Computed values

| compound | case | theory | remark | electron affinity χ [eV] |
|---|---|---|---|---|
| ordered GaTe$_{0.5}$Se$_{0.5}$ | 2D sheet, bilayer, 180° twist, Se on top of Ga | r²SCAN+D3(BJ) | doubtful | 3.66 |
| Ca2In2S5 | sheet, two layers, turned 180°, S over S | HSE06+D3 | - | 4.39 |
| BSe | sheet, two layers, turned 180°, Se over a hollow | HSE06+D3 | - | 2.73 |
| Po$_3$Bi$_2$ | 2D sheet | r²SCAN+rVV10 | - | 4.41 |
| LaFI$_2$ | 2D sheet, bilayer, parallel stacking, I over I | r²SCAN | - | 3.70 |
| silicon phosphide (SiP) | 2D sheet, bilayer, 0° twist, P atop Si | rVV10 | - | 4.61 |
| Te$_2$Se | 2D sheet, bilayer, 180° twist, Te on top of Se | r²SCAN+D3(BJ) | doubtful | 5.39 |
| VSe$_2$H | 2D sheet | r²SCAN+D3(BJ) | - | 4.35 |
| Sb$_2$S$_2$Te | 2D sheet, bilayer, parallel stacking, S over S | TASK | - | 4.39 |
| PbAt$_2$ | 2D sheet, 180°-twisted bilayer, At-on-At stacking | GGA-PBEsol | - | 3.97 |
| SnHgSe2 | sheet, two layers, turned 180°, Se over Sn | HSE06+D3(BJ) | doubtful | 4.10 |